{"compound": "polar o-phase of Hf0.5Zr0.5O2 (Pca2₁)", "system": "film constrained in plane to the (111) net of the polar phase, biaxially strained by +2%, own lowest-energy orientation, alloy modeled by one Hf16Zr16O64 SQS", "method": "r2SCAN+rVV10", "unit-cell volume per cation site [Å³]": 34.28, "mean in-plane stress (tensile positive) [GPa]": 6.8}
{"compound": "HfO2:(In,Ta) in the polar Pca2₁ phase, on 6.25% and 6.25% of cation sites respectively", "system": "zero stress, one Hf28In2Ta2O64 SQS supercell, coherent switching path through the t-phase", "method": "r2SCAN+rVV10", "transition-state cell volume normalized per cation site [Å³]": 33.20, "calculated band gap (at the transition state) [eV]": 4.3}
{"compound": "wurtzite AlN with Mg on 12.5% of the cation sites and Ti on 12.5% of the cation sites", "system": "stress-free, one quasi-random Al36Mg6Ti6N48 cell, uniform polarization reversal through the layered hexagonal structure", "method": "r2SCAN+rVV10", "transition-state cell volume normalized per cation site [Å³]": 20.56, "c/a ratio at the transition state": 1.315, "calculated band gap (at the transition state) [eV]": 1.4}
{"compound": "(Ca, Zr)-codoped w-AlN with Ca on 12.5% and Zr on 12.5% of cation sites", "system": "fully relaxed Al36Ca6Zr6N48 supercell, one special quasi-random structure", "method": "r2SCAN+rVV10", "unit-cell volume per cation site [Å³]": 23.41, "axial ratio c/a": 1.556, "average internal parameter u": 0.3901}
{"compound": "wurtzite AlN with Be on 4.17% of the cation sites and O on 4.17% of the anion sites", "system": "stress-free, one quasi-random Al46Be2N46O2 cell, lowest unconstrained path found for polarization reversal in 48 formula units", "method": "r2SCAN+rVV10", "transition-state cell volume normalized per cation site [Å³]": 20.97, "c/a ratio at the transition state": 1.615, "calculated band gap (at the transition state) [eV]": 4.4}
{"compound": "wurtzite GaN with 25% Er on the cation sublattice", "system": "no applied stress, one quasirandom Ga36Er12N48 supercell, single-domain homogeneous reversal by way of the h-BN-type structure", "method": "r2SCAN+rVV10", "remark": "4f levels left out", "transition-state cell volume normalized per cation site [Å³]": 24.70, "c/a ratio at the transition state": 1.366, "calculated band gap (at the transition state) [eV]": 1.5}
{"compound": "Hf0.5Zr0.5O2:(In,Ta) in the polar Pca2₁ phase, on 3.12% and 3.12% of cation sites respectively", "system": "zero stress, one Hf15Zr15InTaO64 SQS supercell, best unconstrained minimum-energy path found for switching 32 f.u.", "method": "r2SCAN+rVV10", "transition-state cell volume normalized per cation site [Å³]": 33.50, "calculated band gap (at the transition state) [eV]": 4.4}
{"compound": "wurtzite Al0.75Sc0.25N with 8.33% Lu on the cation sublattice", "system": "no applied stress, one quasirandom Al32Sc12Lu4N48 supercell, single-domain homogeneous reversal by way of the h-BN-type structure", "method": "r2SCAN+rVV10", "transition-state cell volume normalized per cation site [Å³]": 22.29, "c/a ratio at the transition state": 1.278, "calculated band gap (at the transition state) [eV]": 2.1}
{"compound": "Lu-doped layered hexagonal AlN (8.33% of cation sites, layers held flat)", "system": "εxx = εyy = -3% referred to the wurtzite phase's (0001) plane, one SQS realization, Al44Lu4N48", "method": "r2SCAN+rVV10", "unit-cell volume per cation site [Å³]": 19.08, "axial ratio c/a": 1.535, "mean in-plane stress (tensile positive) [GPa]": -54.9}
{"compound": "polar o-phase of HfO2 (Pca2₁)", "system": "(101) epitaxial film, +1% biaxial strain, polarization reversal of 32 formula units along the lowest path found without constraints", "method": "r2SCAN+rVV10", "transition-state cell volume normalized per cation site [Å³]": 33.36, "calculated band gap (at the transition state) [eV]": 5.0}
{"compound": "wurtzite Al0.75Sc0.25N with 16.7% Ga on the cation sublattice", "system": "(0001)-oriented film at -3% biaxial strain, single Al28Sc12Ga8N48 special quasirandom structure", "method": "r2SCAN+rVV10", "unit-cell volume per cation site [Å³]": 22.03, "axial ratio c/a": 1.658, "average internal parameter u": 0.3761, "mean in-plane stress (tensile positive) [GPa]": -11.6}
{"compound": "antipolar Pbca phase of ZrO2 with Al substituted on 6.25% of the cation sites and 1.56% of the O sites vacant for charge compensation", "system": "film constrained in plane to the (001) net of the polar phase, biaxially strained by -1%, own lowest-energy orientation, alloy modeled by one Zr30Al2O63 SQS", "method": "r2SCAN+rVV10", "unit-cell volume per cation site [Å³]": 33.10, "mean in-plane stress (tensile positive) [GPa]": -2.3}
{"compound": "layered hexagonal (held flat) Al0.67Sc0.33N with In on 16.7% of the cation sites", "system": "stress-free, one quasi-random Al24Sc16In8N48 cell", "method": "r2SCAN+rVV10", "unit-cell volume per cation site [Å³]": 23.44, "axial ratio c/a": 1.264}
{"compound": "wurtzite GaN with 16.7% Y on the cation sublattice", "system": "(0001) film, -3% biaxial strain, one Ga40Y8N48 SQS, lowest-barrier unconstrained switching path found, 48 f.u.", "method": "r2SCAN+rVV10", "transition-state cell volume normalized per cation site [Å³]": 24.13, "c/a ratio at the transition state": 1.723, "calculated band gap (at the transition state) [eV]": 2.2}
{"compound": "polar orthorhombic Hf0.5Zr0.5O2 (space group 29) with a cation-site Ti fraction of 6.25%", "system": "zero external stress, one special quasi-random Hf15Zr15Ti2O64 cell, domain-wall-free switching with interchange of the spacer and polar layers", "method": "r2SCAN+rVV10", "remark": "another path to the same state is lower", "transition-state cell volume normalized per cation site [Å³]": 35.38, "calculated band gap (at the transition state) [eV]": 3.8}
{"compound": "polar orthorhombic (Pca21) HfO2 with Zr on 75% of the cation sites, with the dopants filling adjacent cation planes in turn, normal to the polar phase's b axis", "system": "stress-free, Zr24Hf8O64 cell, uniform polarization reversal through the tetragonal structure", "method": "r2SCAN+rVV10", "transition-state cell volume normalized per cation site [Å³]": 33.77, "calculated band gap (at the transition state) [eV]": 4.8}